Relaxed structures from a DFT study of these cases:
- the reaction Al(OH)* + F* + H2O(g) → Al(OH)2* + HF(g) at a top Al atom (originally bonded to 3 F and 3 O) on fluorinated α-Al2O3(0001), with 10.2 F per nm²
- the reaction Al(OH)2* + F* → Al vacancy + AlF(OH)2(g) at a top Al atom (originally bonded to 3 F and 3 O) on fluorinated α-Al2O3(0001), with 10.2 F per nm²
- the reaction Al* + 3 F* → Al vacancy + AlF3(g) at a top Al atom (originally bonded to 3 F and 3 O) on fluorinated α-Al2O3(0001), with 10.2 F per nm²
- the reaction Al* + 3 F* + 2 H2O(g) → Al vacancy + AlF(OH)2(g) + 2 HF(g) at a top Al atom (originally bonded to 3 F and 3 O) on fluorinated α-Al2O3(0001), with 10.2 F per nm²
- a top Al atom (originally bonded to 3 F and 3 O) carrying 1 OH (the surface has 1 F fewer) on fluorinated α-Al2O3(0001), with 10.2 F per nm²
- a top Al atom (originally bonded to 3 F and 3 O) carrying 2 OH (the surface has 2 F fewer) on fluorinated α-Al2O3(0001), with 10.2 F per nm²

They can include metastable forms and reference structures, such as a clean host or a free molecule. Learned potentials proposed many of the starting structures, and made any amorphous part.

A slab (Al56F26H2O72), relaxed in r2SCAN+rVV10 with the first 42 atoms held:
156
Lattice="12.5758 0 0 -6.2879 10.891 0 0 0 30" pbc="T T F"
F 8.126 1.446 6.001
F 3.639 3.002 6.001
F -0.848 4.56 6
F 7.23 6.113 6.001
F 2.74 7.672 6
F -1.755 9.225 6
F 6.331 10.783 6
Al 0.031 0.167 7.603
Al 8.114 1.724 7.604
Al 3.624 3.28 7.603
Al -0.867 4.836 7.604
Al 7.217 6.391 7.604
Al 2.726 7.947 7.604
Al -1.766 9.503 7.603
F 8.436 0.029 8.319
F 3.944 1.584 8.319
F -0.547 3.14 8.318
F 7.538 4.697 8.318
F 3.046 6.253 8.318
F -1.445 7.808 8.318
F 6.639 9.364 8.318
O 11.106 0.622 8.385
O 1.325 1.072 8.357
O 6.614 2.178 8.385
O 9.409 2.628 8.357
O 2.123 3.734 8.385
O 4.918 4.184 8.357
O -2.368 5.29 8.385
O 0.427 5.74 8.357
O 5.716 6.846 8.385
O -4.065 7.295 8.357
O 1.225 8.402 8.385
O 4.02 8.852 8.357
O -3.267 9.957 8.384
O -0.472 10.407 8.357
Al 5.508 1.033 9.221
Al 1.017 2.589 9.221
Al 9.102 4.145 9.221
Al 4.61 5.701 9.221
Al 0.118 7.257 9.221
Al -4.372 8.813 9.221
Al 3.712 10.369 9.221
Al 2.663 0.472 9.543
Al 10.747 2.026 9.542
Al 6.254 3.58 9.546
Al 1.765 5.137 9.542
Al -2.729 6.692 9.543
Al 5.358 8.249 9.541
Al 0.866 9.806 9.541
O 4.288 0.112 10.468
O 6.813 0.525 10.487
O 9.61 0.9 10.466
O -0.201 1.667 10.467
O 2.325 2.083 10.493
O 5.118 2.455 10.471
O 7.881 3.222 10.47
O 10.406 3.636 10.486
O 0.628 4.012 10.467
O 3.389 4.78 10.467
O 5.915 5.195 10.487
O 8.71 5.566 10.47
O -1.102 6.332 10.467
O 1.423 6.749 10.487
O 4.221 7.125 10.466
O 6.983 7.888 10.469
O -3.068 8.304 10.487
O -0.273 8.678 10.464
O 2.493 9.445 10.465
O 5.018 9.861 10.487
O -4.762 10.235 10.465
Al 0.017 0.012 11.292
Al 8.099 1.565 11.298
Al 3.61 3.127 11.312
Al -0.886 4.674 11.292
Al 7.199 6.23 11.298
Al 2.71 7.791 11.289
Al -1.783 9.347 11.291
Al 5.378 1.032 11.823
Al 0.892 2.587 11.822
Al 8.957 4.141 11.827
Al 4.477 5.698 11.819
Al -0.016 7.252 11.816
Al -4.505 8.808 11.818
Al 3.582 10.368 11.816
O 8.361 0.139 12.646
O 11.155 0.516 12.625
O 1.104 0.929 12.649
O 6.666 2.067 12.631
O -0.624 3.251 12.649
O 2.175 3.624 12.636
O 4.691 4.053 12.644
O -2.324 5.179 12.63
O 0.203 5.597 12.648
O 5.759 6.741 12.632
O 8.286 7.15 12.648
O -1.527 7.913 12.649
O 1.269 8.295 12.621
O 3.798 8.711 12.646
O 6.561 9.477 12.648
O -3.221 9.849 12.625
O -0.696 10.26 12.643
O 3.879 1.698 12.67
O 9.189 2.485 12.651
O 7.446 4.801 12.665
O 2.967 6.368 12.651
Al 2.732 0.573 13.584
Al 10.813 2.127 13.575
Al 6.292 3.662 13.615
Al 1.831 5.236 13.573
Al -2.665 6.788 13.577
Al 5.426 8.356 13.57
Al 0.934 9.906 13.566
Al 12.461 0.01 13.885
Al 7.965 1.562 13.894
Al 3.496 3.117 13.925
Al -1.011 4.674 13.885
Al 7.067 6.226 13.89
Al 2.57 7.788 13.879
Al -1.917 9.333 13.881
O 6.868 0.4 14.723
O 2.355 1.974 14.738
O 10.464 3.533 14.735
O 1.465 6.648 14.729
O -3.025 8.194 14.729
O 5.064 9.759 14.731
F 9.534 1.011 14.804
O -0.429 1.52 14.762
O 7.683 3.082 14.769
F 0.549 4.127 14.805
O 3.16 4.655 14.762
O 5.954 5.111 14.754
F 8.636 5.682 14.811
O -1.324 6.186 14.763
F 4.133 7.262 14.819
O 6.76 7.747 14.76
F -0.353 8.787 14.801
O 2.27 9.298 14.755
F -4.844 10.348 14.806
O -2.227 10.836 14.762
O 5.071 2.622 14.871
Al 5.362 0.853 15.505
Al 0.859 2.432 15.513
Al 8.969 3.989 15.516
Al 4.44 5.591 15.496
Al -0.034 7.099 15.509
Al -4.522 8.655 15.507
Al 3.559 10.21 15.503
H 5.203 3.026 15.751
O 5.348 1.358 17.105
F 0.839 2.709 17.119
F 8.948 4.236 17.127
F 4.443 5.745 17.119
F -0.05 7.389 17.114
F -4.525 8.92 17.115
F 3.526 10.462 17.114
H 5.504 0.94 17.948

A slab (Al56F26H2O72), relaxed in r2SCAN+rVV10 with the first 42 atoms held:
156
Lattice="12.5758 0 0 -6.2879 10.891 0 0 0 30" pbc="T T F"
F 8.126 1.446 6.001
F 3.639 3.002 6.001
F -0.848 4.56 6
F 7.23 6.113 6.001
F 2.74 7.672 6
F -1.755 9.225 6
F 6.331 10.783 6
Al 0.031 0.167 7.603
Al 8.114 1.724 7.604
Al 3.624 3.28 7.603
Al -0.867 4.836 7.604
Al 7.217 6.391 7.604
Al 2.726 7.947 7.604
Al -1.766 9.503 7.603
F 8.436 0.029 8.319
F 3.944 1.584 8.319
F -0.547 3.14 8.318
F 7.538 4.697 8.318
F 3.046 6.253 8.318
F -1.445 7.808 8.318
F 6.639 9.364 8.318
O 11.106 0.622 8.385
O 1.325 1.072 8.357
O 6.614 2.178 8.385
O 9.409 2.628 8.357
O 2.123 3.734 8.385
O 4.918 4.184 8.357
O -2.368 5.29 8.385
O 0.427 5.74 8.357
O 5.716 6.846 8.385
O -4.065 7.295 8.357
O 1.225 8.402 8.385
O 4.02 8.852 8.357
O -3.267 9.957 8.384
O -0.472 10.407 8.357
Al 5.508 1.033 9.221
Al 1.017 2.589 9.221
Al 9.102 4.145 9.221
Al 4.61 5.701 9.221
Al 0.118 7.257 9.221
Al -4.372 8.813 9.221
Al 3.712 10.369 9.221
Al 2.661 0.473 9.545
Al 10.751 2.027 9.545
Al 6.253 3.584 9.543
Al 1.763 5.134 9.545
Al -2.728 6.69 9.54
Al 5.359 8.251 9.541
Al 0.869 9.807 9.537
O 4.295 0.111 10.477
O 6.811 0.532 10.486
O 9.612 0.9 10.463
O -0.197 1.669 10.464
O 2.33 2.08 10.49
O 5.122 2.458 10.48
O 7.871 3.228 10.462
O 10.406 3.641 10.478
O 0.627 4.01 10.474
O 3.39 4.779 10.471
O 5.913 5.197 10.49
O 8.709 5.569 10.468
O -1.1 6.328 10.469
O 1.425 6.745 10.481
O 4.224 7.123 10.465
O 6.986 7.888 10.467
O -3.066 8.303 10.486
O -0.272 8.683 10.467
O 2.492 9.446 10.465
O 5.02 9.859 10.484
O -4.759 10.234 10.468
Al 0.013 0.015 11.301
Al 8.104 1.578 11.284
Al 3.6 3.126 11.31
Al -0.89 4.657 11.306
Al 7.198 6.235 11.3
Al 2.716 7.786 11.286
Al -1.785 9.343 11.287
Al 5.388 1.046 11.821
Al 0.865 2.589 11.842
Al 8.966 4.156 11.818
Al 4.481 5.7 11.823
Al -0.023 7.227 11.801
Al -4.501 8.81 11.818
Al 3.597 10.38 11.821
O 8.326 0.15 12.615
O 11.185 0.512 12.607
O 1.119 0.931 12.65
O 9.186 2.52 12.607
O 2.177 3.621 12.64
O -2.319 5.189 12.626
O 0.209 5.592 12.646
O 5.76 6.747 12.638
O -1.516 7.924 12.646
O 1.276 8.263 12.585
O 3.793 8.714 12.645
O 6.578 9.473 12.649
O -3.2 9.852 12.622
O 3.892 1.697 12.684
O 6.67 2.042 12.682
O -0.643 3.238 12.68
O 4.697 4.046 12.652
O 7.447 4.808 12.657
O 2.975 6.37 12.658
O 8.291 7.154 12.65
O -0.668 10.282 12.678
Al 0.964 9.844 13.434
Al 2.722 0.578 13.57
Al 6.31 3.665 13.597
Al 1.83 5.246 13.577
Al -2.66 6.785 13.579
Al 5.432 8.372 13.581
Al 10.76 2.071 13.72
Al 12.46 0.011 13.893
Al 8.116 1.628 13.873
Al 3.499 3.132 13.92
Al -1.01 4.666 13.888
Al 7.07 6.227 13.895
Al 2.585 7.811 13.893
Al -1.912 9.325 13.883
O 9.548 1.081 14.748
O 2.39 1.975 14.749
O 5.943 5.106 14.747
O -1.306 6.204 14.747
O 1.472 6.672 14.729
O -3.019 8.195 14.73
O 2.216 9.364 14.689
O 5.059 9.762 14.716
F 6.795 0.452 14.772
O -0.37 1.52 14.787
O 7.656 3.095 14.772
O 10.472 3.58 14.773
F 0.569 4.14 14.81
O 3.161 4.664 14.763
F 8.636 5.679 14.809
F 4.122 7.277 14.841
O 6.763 7.743 14.77
F -0.343 8.828 14.794
F -4.822 10.342 14.795
O -2.228 10.832 14.767
O 5.065 2.619 14.939
Al 3.533 10.359 15.426
Al 0.895 2.448 15.526
Al 8.961 3.97 15.544
Al 4.437 5.607 15.496
Al -0.03 7.121 15.504
Al -4.519 8.654 15.51
Al 5.215 0.906 15.592
H 5.278 3.134 15.739
F 0.923 2.738 17.13
F 8.878 4.261 17.145
F 4.464 5.677 17.124
F -0.072 7.43 17.105
F -4.482 8.941 17.114
F 3.475 10.281 17.065
O 5.479 1.196 17.2
H 5.531 0.684 18.003

A slab (Al56F26H2O72), relaxed in r2SCAN+rVV10 with the first 42 atoms held:
156
Lattice="12.5758 0 0 -6.2879 10.891 0 0 0 30" pbc="T T F"
F 8.126 1.446 6.001
F 3.639 3.002 6.001
F -0.848 4.56 6
F 7.23 6.113 6.001
F 2.74 7.672 6
F -1.755 9.225 6
F 6.331 10.783 6
Al 0.031 0.167 7.603
Al 8.114 1.724 7.604
Al 3.624 3.28 7.603
Al -0.867 4.836 7.604
Al 7.217 6.391 7.604
Al 2.726 7.947 7.604
Al -1.766 9.503 7.603
F 8.436 0.029 8.319
F 3.944 1.584 8.319
F -0.547 3.14 8.318
F 7.538 4.697 8.318
F 3.046 6.253 8.318
F -1.445 7.808 8.318
F 6.639 9.364 8.318
O 11.106 0.622 8.385
O 1.325 1.072 8.357
O 6.614 2.178 8.385
O 9.409 2.628 8.357
O 2.123 3.734 8.385
O 4.918 4.184 8.357
O -2.368 5.29 8.385
O 0.427 5.74 8.357
O 5.716 6.846 8.385
O -4.065 7.295 8.357
O 1.225 8.402 8.385
O 4.02 8.852 8.357
O -3.267 9.957 8.384
O -0.472 10.407 8.357
Al 5.508 1.033 9.221
Al 1.017 2.589 9.221
Al 9.102 4.145 9.221
Al 4.61 5.701 9.221
Al 0.118 7.257 9.221
Al -4.372 8.813 9.221
Al 3.712 10.369 9.221
Al 2.669 0.476 9.544
Al 10.75 2.03 9.534
Al 1.77 5.135 9.545
Al -2.728 6.693 9.54
Al 5.359 8.246 9.538
Al 0.868 9.808 9.539
Al 6.245 3.58 9.552
O 4.296 0.109 10.476
O 6.815 0.519 10.487
O 9.608 0.904 10.463
O -0.206 1.673 10.451
O 2.325 2.086 10.491
O 5.116 2.451 10.487
O 7.874 3.231 10.462
O 10.408 3.65 10.484
O 0.632 4.015 10.47
O 3.385 4.781 10.468
O 5.919 5.193 10.481
O 8.713 5.571 10.48
O -1.108 6.338 10.468
O 1.422 6.757 10.489
O 4.223 7.122 10.468
O 6.994 7.881 10.468
O -3.063 8.302 10.49
O -0.266 8.687 10.476
O 2.496 9.438 10.468
O 5.019 9.856 10.473
O -4.752 10.234 10.459
Al 0.025 0.015 11.263
Al 8.081 1.573 11.281
Al 3.6 3.126 11.347
Al -0.877 4.681 11.289
Al 7.186 6.227 11.305
Al 2.718 7.775 11.303
Al -1.782 9.353 11.29
Al 0.906 2.6 11.829
Al 8.951 4.175 11.814
Al 4.462 5.687 11.827
Al 0.005 7.256 11.811
Al -4.483 8.799 11.816
Al 3.585 10.347 11.789
Al 5.358 1.05 11.864
O 8.382 0.14 12.641
O 11.179 0.481 12.579
O 1.075 0.949 12.624
O 9.19 2.526 12.603
O -0.629 3.235 12.642
O 4.694 4.057 12.628
O 0.199 5.614 12.623
O 5.77 6.727 12.618
O -1.494 7.93 12.65
O 1.286 8.307 12.638
O 3.801 8.704 12.645
O 6.569 9.453 12.601
O -3.193 9.849 12.617
O 3.84 1.668 12.692
O 6.688 2.045 12.653
O 2.185 3.612 12.656
O 7.458 4.801 12.696
O -2.33 5.159 12.692
O 2.958 6.364 12.669
O 8.316 7.134 12.666
O -0.676 10.29 12.71
Al 10.782 2.06 13.415
Al 5.446 8.325 13.546
Al 0.965 9.896 13.539
Al 2.642 0.546 13.612
Al 6.244 3.652 13.646
Al -2.625 6.82 13.574
Al 1.816 5.211 13.653
Al 6.229 10.823 13.848
Al 8.05 1.594 13.879
Al -0.924 4.678 13.89
Al 7.08 6.233 13.902
Al 2.607 7.797 13.906
Al -1.883 9.347 13.879
Al 3.484 3.087 13.984
F 6.997 0.398 14.705
F 5.066 2.733 14.737
F 0.586 4.288 14.732
O 6.791 7.773 14.718
O -3.004 8.233 14.723
O 5.071 9.714 14.687
F -2.256 10.816 14.741
O 9.625 1.178 14.76
O -0.454 1.421 14.827
O 2.392 1.957 14.816
O 7.649 3.081 14.772
O -2.009 3.479 14.792
O 3.182 4.658 14.783
O 5.986 5.132 14.77
O -1.327 6.195 14.771
O 1.479 6.706 14.753
F 4.153 7.241 14.825
F -0.329 8.841 14.825
O 2.308 9.348 14.795
O -4.844 10.508 14.829
F 8.637 5.614 15.016
Al 3.616 10.384 15.334
Al 8.966 3.932 15.438
Al -4.539 8.811 15.443
Al 4.472 5.548 15.521
Al -0.034 7.117 15.507
Al 1.098 1.423 15.852
Al 10.853 2.037 16.087
O 10.447 0.354 16.871
F -0.25 2.551 16.89
O 9.53 3.121 16.933
F 4.475 5.8 17.142
F -0.065 7.347 17.128
F -4.559 8.685 17.084
F 1.401 0.722 17.316
H 4.741 10.849 17.529
H 9.003 2.844 17.686

A slab (Al56F26H2O72), relaxed in r2SCAN+rVV10 with the first 42 atoms held:
156
Lattice="12.5758 0 0 -6.2879 10.891 0 0 0 30" pbc="T T F"
F 8.126 1.446 6.001
F 3.639 3.002 6.001
F -0.848 4.56 6
F 7.23 6.113 6.001
F 2.74 7.672 6
F -1.755 9.225 6
F 6.331 10.783 6
Al 0.031 0.167 7.603
Al 8.114 1.724 7.604
Al 3.624 3.28 7.603
Al -0.867 4.836 7.604
Al 7.217 6.391 7.604
Al 2.726 7.947 7.604
Al -1.766 9.503 7.603
F 8.436 0.029 8.319
F 3.944 1.584 8.319
F -0.547 3.14 8.318
F 7.538 4.697 8.318
F 3.046 6.253 8.318
F -1.445 7.808 8.318
F 6.639 9.364 8.318
O 11.106 0.622 8.385
O 1.325 1.072 8.357
O 6.614 2.178 8.385
O 9.409 2.628 8.357
O 2.123 3.734 8.385
O 4.918 4.184 8.357
O -2.368 5.29 8.385
O 0.427 5.74 8.357
O 5.716 6.846 8.385
O -4.065 7.295 8.357
O 1.225 8.402 8.385
O 4.02 8.852 8.357
O -3.267 9.957 8.384
O -0.472 10.407 8.357
Al 5.508 1.033 9.221
Al 1.017 2.589 9.221
Al 9.102 4.145 9.221
Al 4.61 5.701 9.221
Al 0.118 7.257 9.221
Al -4.372 8.813 9.221
Al 3.712 10.369 9.221
Al 2.669 0.477 9.544
Al 10.75 2.03 9.534
Al 1.77 5.135 9.545
Al -2.728 6.693 9.54
Al 5.36 8.246 9.539
Al 0.868 9.808 9.539
Al 6.245 3.58 9.552
O 4.296 0.109 10.476
O 6.815 0.519 10.487
O 9.609 0.904 10.463
O -0.205 1.673 10.451
O 2.325 2.086 10.491
O 5.116 2.451 10.487
O 7.875 3.231 10.462
O 10.409 3.65 10.484
O 0.632 4.015 10.469
O 3.385 4.781 10.468
O 5.919 5.193 10.481
O 8.712 5.571 10.48
O -1.108 6.338 10.468
O 1.422 6.757 10.488
O 4.223 7.123 10.468
O 6.994 7.881 10.468
O -3.063 8.302 10.49
O -0.266 8.687 10.476
O 2.496 9.438 10.467
O 5.02 9.856 10.473
O -4.752 10.234 10.459
Al 0.025 0.015 11.263
Al 8.082 1.573 11.281
Al 3.6 3.126 11.347
Al -0.877 4.681 11.29
Al 7.185 6.227 11.305
Al 2.718 7.775 11.302
Al -1.782 9.353 11.29
Al 0.906 2.6 11.828
Al 8.951 4.175 11.814
Al 4.462 5.687 11.827
Al 0.005 7.256 11.811
Al -4.483 8.799 11.816
Al 3.585 10.347 11.789
Al 5.359 1.051 11.864
O 8.382 0.14 12.641
O 11.18 0.481 12.579
O 1.075 0.948 12.624
O 9.19 2.526 12.603
O -0.629 3.235 12.642
O 4.693 4.057 12.628
O 0.199 5.614 12.623
O 5.771 6.727 12.617
O 1.286 8.307 12.639
O 3.801 8.704 12.645
O 6.569 9.453 12.602
O -3.193 9.849 12.617
O 3.841 1.668 12.691
O 6.688 2.045 12.653
O 2.185 3.612 12.656
O 7.458 4.801 12.696
O -2.329 5.159 12.692
O 2.958 6.364 12.669
O 8.316 7.134 12.666
O -1.494 7.93 12.65
O -0.676 10.29 12.711
Al 10.782 2.061 13.415
Al 5.446 8.325 13.547
Al 0.965 9.896 13.539
Al 2.642 0.546 13.611
Al 6.244 3.652 13.646
Al -2.625 6.82 13.575
Al 1.816 5.211 13.653
Al 6.228 10.823 13.849
Al 8.051 1.594 13.879
Al -0.924 4.678 13.89
Al 7.08 6.233 13.901
Al 2.607 7.797 13.905
Al -1.883 9.347 13.88
Al 3.485 3.087 13.983
F 6.997 0.398 14.706
F 5.067 2.733 14.736
F 0.586 4.288 14.732
O 6.791 7.773 14.718
O -3.005 8.233 14.724
O 5.07 9.714 14.687
F -2.257 10.816 14.741
O 9.625 1.178 14.76
O -0.453 1.42 14.828
O 2.393 1.957 14.815
O 7.65 3.081 14.772
O -2.008 3.479 14.791
O 3.183 4.658 14.783
O 5.986 5.132 14.77
O -1.327 6.194 14.771
O 1.479 6.705 14.753
F 4.154 7.242 14.824
F -0.329 8.84 14.825
O 2.308 9.348 14.795
O -4.844 10.509 14.83
F 8.638 5.614 15.016
Al 3.615 10.383 15.335
Al 8.967 3.932 15.438
Al -4.539 8.811 15.444
Al 4.472 5.547 15.52
Al -0.033 7.117 15.507
Al 1.101 1.42 15.852
Al 10.855 2.036 16.088
O 10.445 0.353 16.871
F -0.249 2.546 16.893
O 9.534 3.121 16.933
F 4.473 5.804 17.14
F -0.066 7.347 17.128
F -4.56 8.685 17.085
F 1.413 0.725 17.318
H 4.735 10.847 17.533
H 9.014 2.852 17.694

A slab (Al56F26H2O72), relaxed in r2SCAN+rVV10 with the first 42 atoms held:
156
Lattice="12.5758 0 0 -6.2879 10.891 0 0 0 30" pbc="T T F"
F 8.126 1.446 6.001
F 3.639 3.002 6.001
F -0.848 4.56 6
F 7.23 6.113 6.001
F 2.74 7.672 6
F -1.755 9.225 6
F 6.331 10.783 6
Al 0.031 0.167 7.603
Al 8.114 1.724 7.604
Al 3.624 3.28 7.603
Al -0.867 4.836 7.604
Al 7.217 6.391 7.604
Al 2.726 7.947 7.604
Al -1.766 9.503 7.603
F 8.436 0.029 8.319
F 3.944 1.584 8.319
F -0.547 3.14 8.318
F 7.538 4.697 8.318
F 3.046 6.253 8.318
F -1.445 7.808 8.318
F 6.639 9.364 8.318
O 11.106 0.622 8.385
O 1.325 1.072 8.357
O 6.614 2.178 8.385
O 9.409 2.628 8.357
O 2.123 3.734 8.385
O 4.918 4.184 8.357
O -2.368 5.29 8.385
O 0.427 5.74 8.357
O 5.716 6.846 8.385
O -4.065 7.295 8.357
O 1.225 8.402 8.385
O 4.02 8.852 8.357
O -3.267 9.957 8.384
O -0.472 10.407 8.357
Al 5.508 1.033 9.221
Al 1.017 2.589 9.221
Al 9.102 4.145 9.221
Al 4.61 5.701 9.221
Al 0.118 7.257 9.221
Al -4.372 8.813 9.221
Al 3.712 10.369 9.221
Al 2.668 0.476 9.542
Al 10.751 2.03 9.537
Al 6.247 3.582 9.546
Al 1.768 5.134 9.547
Al -2.728 6.692 9.54
Al 5.358 8.246 9.542
Al 0.869 9.807 9.537
O 4.298 0.104 10.469
O 6.817 0.517 10.483
O 9.613 0.903 10.467
O -0.205 1.67 10.46
O 2.322 2.082 10.489
O 5.119 2.451 10.473
O 7.875 3.234 10.456
O 10.41 3.649 10.485
O 0.627 4.012 10.474
O 3.385 4.781 10.464
O 5.917 5.196 10.479
O 8.712 5.573 10.478
O -1.108 6.336 10.468
O 1.422 6.755 10.488
O 4.222 7.125 10.469
O 6.991 7.886 10.472
O -3.065 8.301 10.489
O -0.265 8.684 10.472
O 2.498 9.44 10.466
O 5.02 9.862 10.486
O -4.753 10.236 10.466
Al 0.027 0.018 11.281
Al 8.083 1.577 11.278
Al 3.604 3.124 11.33
Al -0.882 4.681 11.302
Al 7.184 6.226 11.306
Al 2.715 7.778 11.303
Al -1.779 9.347 11.283
Al 5.374 1.043 11.844
Al 0.899 2.604 11.834
Al 8.948 4.176 11.812
Al 4.46 5.692 11.828
Al 0.004 7.246 11.811
Al -4.491 8.797 11.818
Al 3.59 10.355 11.797
O 8.382 0.136 12.64
O 11.181 0.502 12.619
O 1.072 0.953 12.649
O 6.689 2.039 12.632
O 9.181 2.525 12.591
O 2.189 3.609 12.649
O 4.695 4.057 12.618
O 0.196 5.606 12.626
O 5.768 6.736 12.621
O -1.498 7.923 12.646
O 1.285 8.3 12.631
O 3.801 8.708 12.649
O 6.573 9.466 12.629
O -3.195 9.844 12.614
O 3.859 1.668 12.652
O -0.631 3.223 12.664
O 7.452 4.809 12.681
O -2.328 5.154 12.688
O 2.956 6.362 12.668
O 8.313 7.137 12.667
O -0.677 10.281 12.698
Al 10.745 2.089 13.449
Al 2.684 0.548 13.546
Al 0.961 9.888 13.531
Al 6.25 3.653 13.632
Al -2.626 6.807 13.574
Al 5.439 8.329 13.561
Al 1.811 5.201 13.657
Al 8.041 1.589 13.873
Al -0.931 4.664 13.914
Al 7.077 6.233 13.901
Al 2.602 7.785 13.903
Al -1.875 9.33 13.875
Al 6.205 10.845 13.884
Al 3.509 3.097 13.956
F 6.989 0.392 14.694
F 5.078 2.725 14.712
O 7.643 3.087 14.725
F 0.589 4.279 14.738
O 6.792 7.773 14.732
O -3.005 8.225 14.72
O 5.06 9.721 14.701
F -2.25 10.804 14.722
O 9.626 1.176 14.755
O 2.456 1.927 14.762
O 10.541 3.476 14.796
O 3.187 4.652 14.773
O 5.982 5.132 14.763
O -1.329 6.193 14.772
O 1.477 6.696 14.752
F 4.155 7.241 14.82
F -0.33 8.832 14.816
O 2.289 9.334 14.785
O -4.836 10.512 14.872
O -0.422 1.412 15.005
F 8.63 5.619 14.997
Al 3.583 10.37 15.323
Al 8.932 3.927 15.453
Al 4.47 5.538 15.525
Al -0.031 7.107 15.516
Al -4.529 8.788 15.451
Al 1.234 1.268 15.769
Al 10.776 2.016 16.205
F 10.315 0.244 16.845
O 9.271 3.045 16.931
F 4.456 5.787 17.143
F -0.074 7.36 17.13
F -4.515 8.798 17.094
F 1.401 1.16 17.399
O -0.832 2.686 17.443
H 9.642 3.369 17.761
H -0.126 2.253 17.926

A slab (Al56F26H2O72), relaxed in r2SCAN+rVV10 with the first 42 atoms held:
156
Lattice="12.5758 0 0 -6.2879 10.891 0 0 0 30" pbc="T T F"
F 8.126 1.446 6.001
F 3.639 3.002 6.001
F -0.848 4.56 6
F 7.23 6.113 6.001
F 2.74 7.672 6
F -1.755 9.225 6
F 6.331 10.783 6
Al 0.031 0.167 7.603
Al 8.114 1.724 7.604
Al 3.624 3.28 7.603
Al -0.867 4.836 7.604
Al 7.217 6.391 7.604
Al 2.726 7.947 7.604
Al -1.766 9.503 7.603
F 8.436 0.029 8.319
F 3.944 1.584 8.319
F -0.547 3.14 8.318
F 7.538 4.697 8.318
F 3.046 6.253 8.318
F -1.445 7.808 8.318
F 6.639 9.364 8.318
O 11.106 0.622 8.385
O 1.325 1.072 8.357
O 6.614 2.178 8.385
O 9.409 2.628 8.357
O 2.123 3.734 8.385
O 4.918 4.184 8.357
O -2.368 5.29 8.385
O 0.427 5.74 8.357
O 5.716 6.846 8.385
O -4.065 7.295 8.357
O 1.225 8.402 8.385
O 4.02 8.852 8.357
O -3.267 9.957 8.384
O -0.472 10.407 8.357
Al 5.508 1.033 9.221
Al 1.017 2.589 9.221
Al 9.102 4.145 9.221
Al 4.61 5.701 9.221
Al 0.118 7.257 9.221
Al -4.372 8.813 9.221
Al 3.712 10.369 9.221
Al 2.673 0.478 9.539
Al 10.746 2.034 9.533
Al 1.765 5.134 9.55
Al -2.727 6.692 9.542
Al 5.359 8.242 9.534
Al 0.866 9.807 9.542
Al 6.251 3.582 9.551
O 4.298 0.109 10.478
O 6.814 0.523 10.498
O 9.608 0.902 10.46
O -0.202 1.675 10.451
O 2.328 2.086 10.491
O 5.125 2.452 10.486
O 7.878 3.227 10.462
O 10.412 3.645 10.483
O 0.627 4.014 10.481
O 3.385 4.777 10.469
O 5.915 5.196 10.477
O 8.715 5.571 10.476
O -1.108 6.339 10.473
O 1.419 6.752 10.487
O 4.221 7.121 10.466
O 6.99 7.887 10.458
O -3.061 8.31 10.487
O -0.269 8.687 10.48
O 2.493 9.437 10.464
O 5.02 9.852 10.468
O -4.75 10.24 10.457
Al 0.021 0.017 11.236
Al 8.091 1.577 11.297
Al 3.609 3.127 11.332
Al -0.892 4.685 11.319
Al 7.188 6.227 11.305
Al 2.711 7.768 11.294
Al -1.779 9.352 11.293
Al 0.9 2.612 11.826
Al 8.951 4.18 11.824
Al 4.469 5.686 11.829
Al -0.016 7.244 11.827
Al -4.48 8.794 11.803
Al 3.578 10.343 11.781
Al 5.39 1.056 11.86
O 8.388 0.141 12.642
O 11.18 0.483 12.55
O 1.09 0.953 12.634
O 9.194 2.528 12.609
O 4.702 4.056 12.636
O 0.201 5.605 12.642
O 5.772 6.731 12.618
O 8.306 7.159 12.635
O 1.274 8.3 12.634
O 3.794 8.699 12.634
O 6.581 9.454 12.603
O -3.204 9.857 12.627
O 3.868 1.677 12.676
O 6.706 2.053 12.678
O -0.635 3.231 12.665
O 2.191 3.602 12.664
O 7.441 4.803 12.658
O -2.304 5.145 12.676
O 2.955 6.355 12.664
O -1.521 7.921 12.673
O -0.68 10.289 12.716
Al 10.763 2.068 13.415
Al 2.692 0.563 13.549
Al 5.441 8.307 13.534
Al 0.967 9.902 13.528
Al -2.675 6.782 13.632
Al 6.304 3.671 13.681
Al 1.807 5.2 13.655
Al 6.195 10.811 13.792
Al 8.068 1.627 13.921
Al -0.96 4.66 13.942
Al 7.119 6.241 13.902
Al 2.594 7.774 13.887
Al -1.886 9.327 13.886
Al 3.55 3.125 13.951
O 5.068 9.708 14.648
F 7.013 0.399 14.71
O 9.646 1.13 14.748
O -0.486 1.456 14.731
F 5.103 2.743 14.742
F 8.709 5.708 14.696
O 6.795 7.792 14.727
F -2.274 10.814 14.732
O 2.476 1.969 14.811
O 7.727 3.12 14.816
F 0.585 4.255 14.756
O 3.196 4.664 14.784
O 6.004 5.154 14.77
O -1.315 6.206 14.785
O 1.482 6.688 14.755
F 4.16 7.251 14.806
O -3.032 8.266 14.758
F -0.343 8.84 14.843
O 2.279 9.312 14.78
O 10.558 3.485 14.925
O -4.9 10.601 14.911
Al 3.59 10.323 15.297
Al 4.49 5.561 15.518
Al -0.023 7.121 15.512
Al -4.562 8.833 15.459
Al 1.073 1.437 15.599
Al 8.942 3.972 15.757
Al 10.861 1.895 16.074
O 10.466 0.191 16.826
O 0.043 2.003 16.966
F 9.622 2.698 17.003
F 8.591 4.977 17.022
F 4.418 5.846 17.132
F -0.014 7.329 17.138
F -4.65 9.054 17.099
H 4.712 10.63 17.484
H 0.27 2.368 17.825
